Calculated properties

At the r2SCAN+rVV10 level, HfO2 with the monoclinic P21/c structure and 25% cationic substitution by Sn (stress-free, one quasi-random Hf24Sn8O64 cell) (remark: not checked against measurements) shows a total energy relative to the ferroelectric orthorhombic phase (Pca21) of -33.2 meV per formula unit.

At the LDA level, P21/c monoclinic Hf0.5Zr0.5O2 with 6.25% Al and 3.12% Ge cation-site substitution and 1.56% compensating O-site vacancies (stress-free, one quasi-random Zr15Hf14Al2GeO63 cell) (remark: not checked against measurements) shows a total energy relative to the ferroelectric orthorhombic phase (Pca21) of -27.9 meV per formula unit.

According to HSE06 on r2SCAN+rVV10 geometries, vacancy-compensated Sc-doped ZrO2 (monoclinic, P21/c) with 6.25% Sc on cation sites and 1.56% vacancies on O sites (stress-free, one quasi-random Zr30Sc2O63 cell) (remark: not checked against measurements) has a total energy relative to the ferroelectric orthorhombic phase (Pca21) of -63.8 meV per formula unit.

According to HSE06 on r2SCAN+rVV10 geometries, ZrO2 + 12.5 at.% Lu (cation basis), orthorhombic Pbca, antipolar, with 3.12% of O sites empty to balance the dopant charge (stress-free, one quasi-random Zr28Lu4O62 cell) (remark: not checked against measurements) has a total energy relative to the ferroelectric orthorhombic phase (Pca21) of -7.2 meV per formula unit.

According to GGA-PBEsol, t-HfO2:Lu (P42/nmc) with 6.25% Lu on the cation sublattice and 1.56% charge-compensating V_O on the O sublattice (stress-free, one quasi-random Hf30Lu2O63 cell) (remark: the same calculation in r2SCAN+rVV10 missed its lab check) has a total energy relative to the ferroelectric orthorhombic phase (Pca21) of 43.1 meV per formula unit.

According to LDA, tetragonal (P42/nmc) ZrO2 with Y on 12.5% of the cation sites and Ta on 12.5% of the cation sites (stress-free, one quasi-random Zr24Y4Ta4O64 cell) (remark: the same calculation in r2SCAN+rVV10 missed its lab check) has a total energy relative to the ferroelectric orthorhombic phase (Pca21) of -19.0 meV per formula unit.

According to HSE06 on r2SCAN+rVV10 geometries, the nonpolar orthorhombic Pbcn polymorph of ZrO2 at cation fractions of 12.5% Sc and 12.5% Ta (stress-free, one quasi-random Zr24Sc4Ta4O64 cell) (remark: not checked against measurements) has a total energy relative to the ferroelectric orthorhombic phase (Pca21) of 0.5 meV per formula unit.

According to HSE06 on r2SCAN+rVV10 geometries, the tetragonal P42/nmc phase of ZrO2 with La (6.25% of cation sites) and Ti (3.12% of cation sites), charge-balanced by vacancies on 1.56% of the O sublattice (stress-free, one quasi-random Zr29La2TiO63 cell) (remark: the same calculation in r2SCAN+rVV10 missed its lab check) has a total energy relative to the ferroelectric orthorhombic phase (Pca21) of -11.1 meV per formula unit.

At the HSE06 on r2SCAN+rVV10 geometries level, monoclinic (P21/c) Hf0.5Zr0.5O2 with Nd on 18.8% of the cation sites and compensating vacancies on 4.69% of the O sites (stress-free, one quasi-random Hf13Zr13Nd6O61 cell) (remark: not checked against measurements; the polar phase is strongly distorted; a more distorted form of the stress-free monoclinic phase is lower) shows a total energy relative to the ferroelectric orthorhombic phase (Pca21) of 17.4 meV per formula unit.

According to r²SCAN, C-doped antipolar orthorhombic Pbca Hf0.5Zr0.5O2 with 3.12% of the cation sites occupied by C (stress-free, one quasi-random Zr16Hf15CO64 cell) (remark: not checked against measurements) has a total energy relative to the ferroelectric orthorhombic phase (Pca21) of -9.6 meV per formula unit.

At the r²SCAN level, antipolar Pbca HfO2 co-doped with 6.25% La and 3.12% Ce on the cation sublattice and charge-compensated by 1.56% vacancies on the O sublattice (stress-free, one quasi-random Hf29La2CeO63 cell) (remark: not checked against measurements) shows a total energy relative to the ferroelectric orthorhombic phase (Pca21) of -7.3 meV per formula unit.

According to GGA-PBEsol, Al-doped m-ZrO2 (space group P21/c), 6.25 cat.% Al, with 1.56% compensating and 3.12% uncompensated vacancies on the O sites (stress-free, one quasi-random Zr30Al2O61 cell) (remark: not checked against measurements) has a total energy relative to the ferroelectric orthorhombic phase (Pca21) of -13.1 meV per formula unit.

According to LDA, t-HfO2:B (P42/nmc) with 6.25% B on the cation sublattice and 1.56% charge-compensating V_O on the O sublattice (stress-free, one quasi-random Hf30B2O63 cell) (remark: the same calculation in r2SCAN+rVV10 missed its lab check; the tetragonal cell is distorted, and is tetragonal only on average) has a total energy relative to the ferroelectric orthorhombic phase (Pca21) of 10.6 meV per formula unit.

According to r²SCAN, t-Hf0.5Zr0.5O2:Mn (P42/nmc) with 6.25% Mn on the cation sublattice and 3.12% charge-compensating V_O on the O sublattice (stress-free, one quasi-random Hf15Zr15Mn2O62 cell) (remark: the same calculation in r2SCAN+rVV10 missed its lab check) has a total energy relative to the ferroelectric orthorhombic phase (Pca21) of 16.5 meV per formula unit.

According to r2SCAN+rVV10, antipolar orthorhombic Pbca HfO2 with cation fractions of 6.25% indium and 6.25% niobium (stress-free, one quasi-random Hf28In2Nb2O64 cell) (remark: not checked against measurements) has a total energy relative to the ferroelectric orthorhombic phase (Pca21) of -16.7 meV per formula unit.

At the r2SCAN+rVV10 level, t-Hf0.5Zr0.5O2:Ba (P42/nmc) with 6.25% Ba on the cation sublattice and 3.12% charge-compensating V_O on the O sublattice (stress-free, one quasi-random Hf15Zr15Ba2O62 cell) (remark: this method missed its lab check; the tetragonal cell is distorted, and is tetragonal only on average) shows a total energy relative to the ferroelectric orthorhombic phase (Pca21) of -3.2 meV per formula unit.